Relaxed structures from a DFT study of P on Si's site next to S on C's site in SiC (P63mc)

They can include metastable forms and reference structures, such as a clean host or a free molecule. Learned potentials proposed many of the starting structures, and made any amorphous part.

A periodic cell (C199PSSi199, charge +3), relaxed in r2SCAN:
400
Lattice="15.3893 0 0 -7.6947 13.3275 0 0 0 20.1545" pbc="T T T"
Si 9.234 0.001 -0.001
Si 12.31 0.001 -0.001
Si -1.54 2.666 -0.001
Si 7.695 2.666 -0.001
Si 10.772 2.666 0
Si -3.078 5.33 -0.001
Si 0 5.331 -0.001
Si 3.077 5.332 0
Si 6.155 5.331 -0.001
Si 9.233 5.33 -0.001
Si 1.539 7.997 0
Si 4.616 7.997 0
Si 3.077 10.663 0
C 3.077 0.002 1.884
C 6.157 0.001 1.886
C 9.233 0.001 1.89
C 12.311 0.001 1.891
C 15.387 0.001 1.886
C -1.54 2.665 1.89
C 1.536 2.667 1.886
C 4.618 2.667 1.886
C 7.694 2.665 1.89
C 10.772 2.665 1.89
C -3.079 5.33 1.89
C -0.001 5.33 1.89
C 3.077 5.331 1.89
C 6.155 5.33 1.89
C 9.233 5.33 1.89
C -1.539 7.994 1.886
C 1.539 7.997 1.89
C 4.616 7.997 1.89
C 7.694 7.994 1.886
C 10.772 7.994 1.885
C -3.077 10.661 1.884
C 0.002 10.663 1.887
C 3.077 10.663 1.89
C 6.153 10.663 1.887
C 9.231 10.661 1.884
Si -0.002 1.778 2.512
Si 3.077 1.784 2.5
Si 6.156 1.778 2.512
Si 9.234 1.778 2.516
Si 12.31 1.778 2.516
Si -1.54 4.442 2.516
Si 1.538 4.444 2.514
Si 4.617 4.444 2.514
Si 7.694 4.442 2.516
Si 10.772 4.442 2.516
Si -3.078 7.106 2.513
Si 0.001 7.107 2.514
Si 3.077 7.108 2.516
Si 6.154 7.107 2.514
Si 9.232 7.106 2.513
Si -4.617 9.769 2.499
Si -1.533 9.77 2.502
Si 1.54 9.773 2.514
Si 4.615 9.773 2.514
Si 7.688 9.77 2.502
Si -6.16 12.44 2.498
Si -3.075 12.44 2.498
Si 0.001 12.44 2.514
Si 3.077 12.44 2.517
Si 6.154 12.44 2.514
C 0 1.777 4.416
C 3.077 1.789 4.401
C 6.154 1.777 4.416
C 9.233 1.777 4.416
C 12.311 1.777 4.416
C -1.539 4.442 4.415
C 1.539 4.443 4.416
C 4.616 4.443 4.416
C 7.694 4.442 4.415
C 10.772 4.442 4.415
C -3.078 7.107 4.414
C 0.001 7.106 4.414
C 3.077 7.108 4.415
C 6.153 7.106 4.414
C 9.233 7.107 4.414
C -4.617 9.77 4.403
C -1.528 9.766 4.402
C 1.54 9.773 4.414
C 4.615 9.773 4.414
C 7.683 9.766 4.402
C -6.159 12.439 4.402
C -3.076 12.439 4.402
C -0.002 12.44 4.418
C 3.077 12.44 4.417
C 6.156 12.44 4.418
Si -0.003 0.003 5.025
Si 3.077 0.018 4.968
Si 6.158 0.003 5.025
Si 9.235 0.002 5.033
Si 12.309 0.002 5.033
Si 1.536 2.671 5.025
Si 4.619 2.671 5.025
Si 7.697 2.667 5.032
Si 10.772 2.666 5.034
Si 13.847 2.667 5.032
Si -0.001 5.33 5.032
Si 3.077 5.333 5.032
Si 6.156 5.33 5.032
Si 9.234 5.328 5.032
Si 12.31 5.328 5.032
Si -1.535 7.989 5.026
Si 1.54 7.996 5.032
Si 4.615 7.996 5.032
Si 7.69 7.989 5.026
Si 10.772 7.99 5.025
Si -3.061 10.649 4.978
Si 9.215 10.649 4.978
Si 0.006 10.661 5.027
Si 3.077 10.662 5.032
Si 6.148 10.661 5.027
C 0.006 0 6.94
C 3.077 0.016 6.886
C 6.149 0 6.94
C 9.231 0 6.929
C 12.313 0.001 6.929
C -1.538 2.665 6.928
C 1.542 2.665 6.932
C 4.613 2.665 6.932
C 7.693 2.665 6.928
C 10.772 2.665 6.927
C -3.078 5.33 6.927
C 0.002 5.329 6.927
C 3.077 5.333 6.927
C 6.153 5.329 6.927
C 9.233 5.33 6.927
C -4.617 7.996 6.93
C -1.536 7.994 6.924
C 1.54 7.996 6.926
C 4.615 7.996 6.926
C 7.69 7.994 6.924
C -3.06 10.65 6.894
C 0.001 10.66 6.925
C 3.077 10.661 6.926
C 6.153 10.66 6.925
C 9.215 10.65 6.894
Si -4.617 11.546 7.231
Si 1.541 0.897 7.522
Si 4.613 0.897 7.522
Si -3.072 8.867 7.537
Si 9.227 8.867 7.537
Si -1.523 11.548 7.539
Si 7.677 11.549 7.539
Si 7.699 0.894 7.555
Si 10.772 0.891 7.555
Si 13.845 0.894 7.555
Si -0.005 3.557 7.551
Si 3.077 3.566 7.552
Si 6.16 3.557 7.551
Si 9.235 3.553 7.555
Si 12.309 3.553 7.555
Si -1.538 6.213 7.551
Si 1.539 6.221 7.555
Si 4.616 6.221 7.555
Si 7.693 6.213 7.551
Si 10.772 6.21 7.555
Si 0.005 8.881 7.552
Si 3.077 8.885 7.555
Si 6.149 8.881 7.552
Si 1.544 11.552 7.552
Si 4.611 11.552 7.552
C -3.066 8.86 9.449
C 9.221 8.86 9.449
S -4.617 11.567 9.448
C 1.584 0.891 9.479
C 4.571 0.891 9.479
C 7.679 0.89 9.454
C 10.772 0.891 9.453
C 13.865 0.89 9.454
C -0.001 3.549 9.451
C 6.155 3.549 9.451
C 3.077 3.568 9.456
C 9.232 3.551 9.453
C 12.312 3.551 9.453
C -1.536 6.205 9.451
C 1.537 6.221 9.454
C 4.617 6.221 9.454
C 7.69 6.206 9.451
C 10.772 6.218 9.454
C 0.004 8.883 9.454
C 3.077 8.886 9.454
C 6.151 8.883 9.454
C -1.508 11.55 9.452
C 7.663 11.55 9.452
C 1.549 11.555 9.451
C 4.606 11.555 9.451
Si 9.237 0.002 10.081
Si 12.307 0.001 10.081
Si 1.536 2.73 10.098
Si 4.619 2.73 10.098
Si 7.699 2.669 10.084
Si 10.772 2.666 10.081
Si 13.845 2.669 10.084
Si 0.004 5.332 10.082
Si 6.15 5.332 10.082
Si 9.233 5.324 10.081
Si 12.311 5.324 10.081
Si 3.077 5.352 10.083
Si -1.508 7.96 10.084
Si 1.546 7.994 10.082
Si 4.609 7.994 10.082
Si 7.663 7.96 10.084
Si 10.772 7.975 10.092
Si 0.05 10.652 10.085
Si 3.077 10.66 10.081
Si 6.105 10.652 10.085
Si -1.517 13.321 10.103
Si 7.672 13.321 10.103
P 3.077 0.259 10.175
Si -2.825 10.515 10.184
Si 8.98 10.515 10.184
C 3.077 0.027 11.929
C 6.16 0.004 11.97
C 9.234 0.002 11.966
C 12.31 0.002 11.966
C 15.384 0.004 11.97
C -1.54 2.668 11.967
C 1.535 2.677 11.973
C 4.619 2.677 11.973
C 7.695 2.668 11.967
C 10.772 2.667 11.967
C -3.078 5.331 11.967
C -0.002 5.332 11.967
C 3.077 5.336 11.97
C 6.156 5.332 11.967
C 9.233 5.331 11.967
C -1.536 7.994 11.97
C 1.539 7.997 11.969
C 4.615 7.997 11.969
C 7.691 7.994 11.97
C 10.772 7.993 11.968
C -3.065 10.654 11.995
C 0.005 10.661 11.971
C 3.077 10.664 11.968
C 6.149 10.661 11.971
C 9.219 10.654 11.995
Si -0.011 1.79 12.611
Si 3.077 1.841 12.63
Si 6.165 1.79 12.611
Si 9.236 1.78 12.604
Si 12.307 1.78 12.604
Si -1.541 4.445 12.605
Si 7.696 4.445 12.605
Si 10.772 4.441 12.604
Si 1.536 4.462 12.612
Si 4.619 4.462 12.612
Si -3.074 7.099 12.608
Si 0.007 7.105 12.608
Si 3.077 7.112 12.607
Si 6.148 7.105 12.608
Si 9.229 7.099 12.608
Si -4.617 9.749 12.617
Si -1.504 9.754 12.638
Si 1.548 9.77 12.609
Si 4.607 9.77 12.609
Si 7.659 9.754 12.638
Si -6.192 12.441 12.608
Si -3.043 12.441 12.608
Si 0.016 12.438 12.61
Si 3.077 12.44 12.604
Si 6.139 12.438 12.61
C -0.001 1.78 14.494
C 3.077 1.778 14.496
C 6.156 1.78 14.494
C 9.233 1.778 14.494
C 12.311 1.778 14.494
C -1.539 4.444 14.495
C 1.539 4.445 14.498
C 4.616 4.445 14.498
C 7.694 4.444 14.495
C 10.772 4.443 14.494
C -3.078 7.109 14.495
C 0.001 7.108 14.497
C 3.077 7.11 14.497
C 6.154 7.108 14.497
C 9.232 7.109 14.495
C -4.617 9.773 14.493
C -1.535 9.772 14.508
C 1.54 9.774 14.497
C 4.615 9.774 14.497
C 7.689 9.772 14.508
C -6.15 12.444 14.482
C -3.085 12.444 14.482
C -0.001 12.44 14.495
C 3.077 12.44 14.494
C 6.155 12.44 14.495
Si 3.077 0.003 15.126
Si 6.16 0.005 15.122
Si 9.236 0.003 15.123
Si 12.308 0.003 15.123
Si 15.384 0.005 15.122
Si 1.532 2.673 15.127
Si 4.623 2.673 15.127
Si 7.699 2.669 15.123
Si 10.772 2.667 15.122
Si 13.845 2.669 15.123
Si -0.003 5.333 15.126
Si 3.077 5.336 15.127
Si 6.157 5.333 15.126
Si 9.234 5.329 15.123
Si 12.31 5.329 15.123
Si -1.537 7.99 15.13
Si 1.54 7.997 15.126
Si 4.615 7.997 15.126
Si 7.692 7.99 15.13
Si 10.772 7.99 15.125
Si -3.078 10.66 15.124
Si 0.007 10.664 15.13
Si 3.077 10.664 15.125
Si 6.147 10.664 15.13
Si 9.233 10.66 15.124
C 0.001 0 17.003
C 3.077 0.001 17.002
C 6.154 0 17.003
C 9.233 0.001 17.006
C 12.311 0.001 17.006
C -1.539 2.666 17.006
C 1.539 2.667 17.006
C 4.616 2.667 17.006
C 7.694 2.666 17.006
C 10.772 2.666 17.007
C -3.078 5.331 17.007
C -0.001 5.332 17.008
C 3.077 5.333 17.009
C 6.155 5.332 17.008
C 9.233 5.331 17.007
C -4.617 7.997 17.006
C -1.539 7.996 17.01
C 1.539 7.997 17.009
C 4.616 7.997 17.009
C 7.694 7.996 17.01
C -6.156 10.665 17.003
C -3.078 10.665 17.003
C 0.001 10.663 17.01
C 3.077 10.663 17.008
C 6.154 10.663 17.01
Si 1.537 0.891 17.637
Si 4.618 0.891 17.637
Si 7.696 0.89 17.637
Si 10.772 0.89 17.639
Si 13.848 0.89 17.637
Si -0.002 3.556 17.639
Si 3.077 3.557 17.639
Si 6.157 3.556 17.639
Si 9.234 3.554 17.639
Si 12.31 3.554 17.639
Si -1.54 6.218 17.641
Si 1.538 6.221 17.641
Si 4.617 6.221 17.641
Si 7.695 6.218 17.641
Si 10.772 6.218 17.639
Si -3.078 8.884 17.637
Si 0.001 8.885 17.641
Si 3.077 8.886 17.64
Si 6.154 8.885 17.641
Si 9.232 8.884 17.637
Si -4.617 11.551 17.636
Si -1.537 11.551 17.637
Si 1.54 11.552 17.641
Si 4.614 11.552 17.641
Si 7.692 11.551 17.637
C 1.538 0.889 19.529
C 4.617 0.889 19.529
C 7.694 0.889 19.53
C 10.772 0.889 19.533
C 13.849 0.889 19.53
C -0.001 3.554 19.531
C 3.077 3.555 19.532
C 6.156 3.554 19.531
C 9.233 3.554 19.532
C 12.311 3.554 19.532
C -1.54 6.219 19.532
C 1.538 6.22 19.533
C 4.616 6.22 19.533
C 7.694 6.219 19.532
C 10.772 6.219 19.531
C -3.078 8.885 19.529
C 0 8.886 19.533
C 3.077 8.886 19.533
C 6.155 8.886 19.533
C 9.233 8.885 19.529
C -4.617 11.551 19.528
C -1.539 11.551 19.529
C 1.539 11.552 19.533
C 4.615 11.552 19.533
C 7.694 11.551 19.529
Si 3.077 0.002 20.146
Si 6.157 0.001 20.149
Si 15.387 0.001 20.149
Si 1.537 2.667 20.15
Si 4.618 2.667 20.15
Si -4.617 7.995 20.149
Si -3.077 10.662 20.147
Si 9.232 10.662 20.147
Si -1.539 7.995 20.151
Si 7.693 7.995 20.151
Si 0.002 10.663 20.151
Si 6.153 10.663 20.151

A periodic cell (C199PSSi199, charge +2, net moment 1 μB), relaxed in r2SCAN:
400
Lattice="15.3893 0 0 -7.6947 13.3275 0 0 0 20.1545" pbc="T T T"
Si 9.234 0.001 -0.001
Si 12.31 0.001 -0.001
Si -1.54 2.666 -0.001
Si 7.695 2.666 -0.001
Si 10.772 2.666 0
Si -3.079 5.33 -0.001
Si -0.001 5.331 0
Si 3.077 5.332 0
Si 6.155 5.331 0
Si 9.233 5.33 -0.001
Si 1.539 7.997 0
Si 4.616 7.997 0
Si 3.077 10.663 -0.001
C 3.077 0.001 1.885
C 6.157 0.001 1.886
C 9.233 0 1.89
C 12.311 0 1.89
C 15.387 0.001 1.886
C -1.54 2.665 1.89
C 1.537 2.666 1.887
C 4.618 2.666 1.887
C 7.695 2.665 1.89
C 10.772 2.665 1.89
C -3.079 5.33 1.89
C -0.001 5.33 1.89
C 3.077 5.331 1.89
C 6.155 5.33 1.89
C 9.233 5.33 1.89
C -1.539 7.994 1.886
C 1.539 7.997 1.889
C 4.616 7.997 1.889
C 7.694 7.994 1.886
C 10.772 7.994 1.885
C -3.077 10.661 1.884
C 0.001 10.663 1.886
C 3.077 10.663 1.889
C 6.153 10.663 1.886
C 9.232 10.661 1.884
Si -0.001 1.778 2.514
Si 3.077 1.783 2.505
Si 6.156 1.778 2.514
Si 9.233 1.777 2.518
Si 12.311 1.777 2.518
Si -1.54 4.442 2.517
Si 1.538 4.443 2.516
Si 4.617 4.443 2.516
Si 7.694 4.442 2.517
Si 10.772 4.442 2.518
Si -3.078 7.106 2.514
Si 0.001 7.107 2.515
Si 3.077 7.108 2.516
Si 6.154 7.107 2.515
Si 9.233 7.106 2.514
Si -4.617 9.77 2.503
Si -1.534 9.77 2.505
Si 1.54 9.773 2.515
Si 4.615 9.773 2.515
Si 7.689 9.77 2.505
Si -6.159 12.44 2.503
Si -3.075 12.44 2.503
Si 0.001 12.439 2.514
Si 3.077 12.439 2.517
Si 6.154 12.439 2.514
C 0 1.777 4.416
C 3.077 1.787 4.404
C 6.155 1.777 4.416
C 9.233 1.777 4.416
C 12.311 1.777 4.416
C -1.539 4.442 4.415
C 1.539 4.442 4.415
C 4.616 4.443 4.415
C 7.694 4.442 4.415
C 10.772 4.442 4.415
C -3.078 7.107 4.414
C 0.002 7.106 4.413
C 3.077 7.108 4.413
C 6.153 7.106 4.413
C 9.233 7.107 4.414
C -4.617 9.77 4.404
C -1.529 9.766 4.402
C 1.54 9.773 4.413
C 4.615 9.773 4.413
C 7.684 9.766 4.402
C -6.158 12.438 4.404
C -3.076 12.438 4.404
C -0.001 12.438 4.416
C 3.077 12.439 4.416
C 6.156 12.438 4.416
Si 3.077 0.015 4.985
Si 6.158 0.001 5.028
Si 9.234 0.001 5.035
Si 12.31 0.001 5.035
Si 15.386 0.001 5.028
Si 1.536 2.669 5.03
Si 4.618 2.669 5.03
Si 7.696 2.666 5.035
Si 10.772 2.665 5.036
Si 13.848 2.666 5.035
Si 0 5.33 5.034
Si 3.077 5.333 5.033
Si 6.155 5.33 5.033
Si 9.233 5.328 5.034
Si 12.311 5.328 5.034
Si -1.535 7.99 5.029
Si 1.54 7.995 5.033
Si 4.615 7.995 5.033
Si 7.69 7.99 5.029
Si 10.772 7.991 5.028
Si -3.062 10.65 4.988
Si 0.005 10.66 5.029
Si 3.077 10.662 5.033
Si 6.149 10.66 5.029
Si 9.217 10.65 4.988
C 3.077 0.01 6.894
C 9.232 0 6.929
C 12.312 0 6.929
C -1.538 2.665 6.929
C 1.541 2.664 6.93
C 4.613 2.664 6.93
C 7.692 2.665 6.929
C 10.772 2.664 6.928
C -3.078 5.329 6.927
C 0.002 5.329 6.926
C 3.077 5.333 6.924
C 6.152 5.329 6.926
C 9.232 5.329 6.927
C -1.535 7.993 6.924
C 1.54 7.996 6.926
C 4.615 7.996 6.926
C 7.69 7.993 6.924
C 10.772 7.994 6.93
C -3.06 10.648 6.894
C 9.214 10.648 6.894
C 0.002 10.659 6.924
C 3.077 10.661 6.926
C 6.153 10.659 6.924
C -7.691 13.326 6.934
C -1.543 13.326 6.934
Si -4.617 11.538 7.288
Si 1.539 0.892 7.532
Si 4.615 0.892 7.532
Si -3.072 8.867 7.543
Si 9.226 8.867 7.543
Si -1.526 11.547 7.542
Si 7.681 11.547 7.542
Si 7.697 0.892 7.555
Si 10.772 0.89 7.556
Si 13.847 0.892 7.555
Si -0.003 3.557 7.557
Si 3.077 3.565 7.554
Si 6.157 3.557 7.557
Si 9.234 3.552 7.557
Si 12.31 3.552 7.557
Si -1.537 6.212 7.553
Si 1.539 6.22 7.556
Si 4.616 6.22 7.556
Si 7.692 6.212 7.553
Si 10.772 6.21 7.556
Si 0.005 8.88 7.554
Si 3.077 8.884 7.556
Si 6.15 8.88 7.554
Si 1.543 11.551 7.553
Si 4.612 11.551 7.553
C 1.543 0.913 9.464
C 4.612 0.913 9.464
C 7.681 0.888 9.454
C 10.772 0.889 9.454
C 13.863 0.888 9.454
C 9.233 3.549 9.454
C 12.311 3.549 9.454
C -0.004 3.561 9.454
C 3.077 3.576 9.451
C 6.159 3.561 9.454
C -1.536 6.205 9.451
C 1.537 6.223 9.454
C 4.617 6.223 9.454
C 7.69 6.205 9.451
C 10.772 6.213 9.453
C -3.061 8.847 9.45
C 9.215 8.847 9.45
C 0.004 8.881 9.454
C 3.077 8.887 9.454
C 6.15 8.881 9.454
C -1.512 11.543 9.452
C 7.666 11.543 9.452
S -4.617 11.579 9.462
C 1.547 11.553 9.452
C 4.608 11.553 9.452
Si 9.234 0.001 10.08
Si 12.309 0.001 10.08
Si -1.539 2.669 10.082
Si 1.537 2.723 10.099
Si 4.618 2.723 10.099
Si 7.694 2.669 10.082
Si 10.772 2.664 10.08
Si 0.002 5.333 10.081
Si 3.077 5.349 10.082
Si 6.152 5.333 10.081
Si 9.232 5.322 10.08
Si 12.312 5.322 10.08
Si -1.511 7.96 10.083
Si 1.545 7.995 10.081
Si 4.61 7.995 10.081
Si 7.666 7.96 10.082
Si 10.772 7.974 10.087
Si 0.04 10.651 10.083
Si 3.077 10.66 10.08
Si 6.114 10.651 10.083
Si -1.526 13.319 10.095
Si 7.681 13.319 10.095
Si -2.864 10.524 10.164
Si 9.019 10.524 10.164
P 3.077 0.512 10.266
C -0.001 0.002 11.968
C 3.077 0.025 11.979
C 6.155 0.002 11.968
C 9.233 0.001 11.966
C 12.311 0.001 11.966
C -1.541 2.666 11.968
C 1.529 2.683 11.98
C 4.626 2.683 11.98
C 7.695 2.666 11.968
C 10.772 2.665 11.967
C -3.078 5.329 11.967
C -0.002 5.335 11.969
C 3.077 5.336 11.971
C 6.156 5.335 11.969
C 9.233 5.329 11.967
C -1.535 7.992 11.97
C 1.54 7.998 11.969
C 4.615 7.998 11.969
C 7.69 7.992 11.97
C 10.772 7.991 11.967
C -3.063 10.649 11.99
C 9.218 10.649 11.99
C 0.005 10.661 11.97
C 3.077 10.664 11.967
C 6.15 10.661 11.97
Si -0.007 1.789 12.609
Si 3.077 1.835 12.625
Si 6.162 1.789 12.609
Si 9.235 1.779 12.602
Si 12.309 1.779 12.602
Si -1.539 4.444 12.603
Si 7.694 4.444 12.603
Si 10.772 4.441 12.602
Si 1.534 4.46 12.612
Si 4.62 4.46 12.612
Si -3.074 7.1 12.605
Si 0.006 7.106 12.606
Si 3.077 7.112 12.605
Si 6.149 7.106 12.606
Si 9.229 7.1 12.605
Si -4.617 9.752 12.611
Si -1.51 9.755 12.629
Si 1.546 9.772 12.606
Si 4.609 9.772 12.606
Si 7.665 9.755 12.629
Si -6.18 12.436 12.604
Si -3.055 12.436 12.604
Si 0.009 12.438 12.606
Si 3.077 12.44 12.601
Si 6.145 12.438 12.606
C 0 1.779 14.496
C 3.077 1.789 14.505
C 6.155 1.779 14.496
C 9.233 1.778 14.494
C 12.311 1.778 14.494
C -1.539 4.444 14.495
C 1.538 4.449 14.5
C 4.616 4.449 14.5
C 7.693 4.444 14.495
C 10.772 4.443 14.494
C -3.078 7.108 14.495
C 0 7.11 14.497
C 3.077 7.111 14.497
C 6.154 7.11 14.497
C 9.232 7.108 14.495
C -4.617 9.773 14.492
C -1.535 9.772 14.506
C 1.539 9.775 14.497
C 4.615 9.775 14.497
C 7.69 9.772 14.506
C -6.151 12.443 14.485
C -3.083 12.443 14.485
C -0.001 12.44 14.494
C 3.077 12.44 14.493
C 6.156 12.44 14.494
Si -0.004 0.005 15.12
Si 3.077 0.009 15.121
Si 6.158 0.005 15.12
Si 9.235 0.003 15.12
Si 12.309 0.003 15.12
Si 1.534 2.674 15.128
Si 4.62 2.674 15.128
Si 7.697 2.668 15.121
Si 10.772 2.667 15.12
Si 13.847 2.668 15.121
Si -0.002 5.334 15.124
Si 3.077 5.337 15.126
Si 6.157 5.334 15.124
Si 9.233 5.33 15.121
Si 12.311 5.33 15.121
Si -1.538 7.992 15.127
Si 1.539 7.998 15.124
Si 4.615 7.998 15.124
Si 7.693 7.992 15.127
Si 10.772 7.992 15.122
Si -6.156 10.662 15.121
Si -3.078 10.662 15.121
Si 0.005 10.664 15.127
Si 3.077 10.664 15.122
Si 6.149 10.664 15.127
C 0.001 0.001 17.004
C 3.077 0.002 17.003
C 6.154 0.001 17.004
C 9.233 0.001 17.006
C 12.311 0.001 17.006
C -1.54 2.667 17.007
C 1.537 2.669 17.01
C 4.617 2.669 17.01
C 7.694 2.667 17.007
C 10.772 2.666 17.006
C -3.078 5.331 17.006
C -0.001 5.333 17.009
C 3.077 5.333 17.01
C 6.156 5.333 17.009
C 9.233 5.331 17.006
C -4.617 7.997 17.005
C -1.539 7.996 17.009
C 1.538 7.998 17.008
C 4.616 7.998 17.008
C 7.694 7.996 17.009
C -6.156 10.664 17.003
C -3.079 10.664 17.003
C 0.001 10.664 17.009
C 3.077 10.663 17.007
C 6.154 10.664 17.009
Si 1.537 0.891 17.637
Si 4.617 0.891 17.637
Si 7.695 0.89 17.636
Si 10.772 0.89 17.638
Si 13.849 0.89 17.636
Si -0.003 3.556 17.64
Si 3.077 3.557 17.64
Si 6.157 3.556 17.64
Si 9.234 3.554 17.638
Si 12.31 3.554 17.638
Si -1.54 6.219 17.64
Si 1.538 6.221 17.64
Si 4.617 6.221 17.64
Si 7.695 6.219 17.64
Si 10.772 6.219 17.637
Si -3.078 8.885 17.636
Si 0 8.885 17.639
Si 3.077 8.886 17.639
Si 6.154 8.885 17.639
Si 9.233 8.885 17.636
Si -4.617 11.552 17.635
Si -1.538 11.552 17.637
Si 1.54 11.552 17.639
Si 4.615 11.552 17.639
Si 7.693 11.552 17.637
C 1.538 0.889 19.53
C 4.617 0.889 19.53
C 7.695 0.889 19.53
C 10.772 0.889 19.532
C 13.849 0.889 19.53
C -0.002 3.555 19.533
C 3.077 3.555 19.533
C 6.156 3.555 19.533
C 9.233 3.554 19.532
C 12.311 3.554 19.532
C -1.54 6.219 19.532
C 1.538 6.22 19.534
C 4.617 6.22 19.534
C 7.695 6.219 19.532
C 10.772 6.219 19.531
C -3.078 8.885 19.529
C 0 8.886 19.532
C 3.077 8.886 19.533
C 6.155 8.886 19.532
C 9.233 8.885 19.529
C -4.617 11.551 19.529
C -1.539 11.551 19.53
C 1.539 11.552 19.532
C 4.616 11.552 19.532
C 7.694 11.551 19.53
Si 3.077 0.001 20.148
Si -4.617 7.995 20.15
Si -6.157 10.662 20.148
Si -3.078 10.662 20.148
Si -0.002 0.001 20.15
Si 6.157 0.001 20.15
Si 1.537 2.667 20.151
Si 4.617 2.667 20.151
Si -1.539 7.995 20.151
Si 7.694 7.995 20.151
Si 0.001 10.663 20.151
Si 6.154 10.663 20.151
